Computed values

We ran r²SCAN molecular dynamics on a struck Al lattice atom in AlF3 (α-AlF3 structure, bonded to 6 F, 176-atom supercell at 0 K, recoil about 3° from [0001] and 52° from the nearest bond direction, passing 1.4 Å from the F atom 1.1 Å ahead, single trajectory at a 9.09 eV recoil) and found that its kinetic energy of the struck atom (at 35.54 fs) is 0.22 eV, its kinetic energy of the struck atom (at 55.97 fs) is 0.07 eV, its kinetic energy of the struck atom (at 80.49 fs) is 0.00 eV, its kinetic energy of the struck atom (at 121.35 fs) is 0.10 eV and its kinetic energy of the struck atom (at 182.65 fs) is 0.01 eV.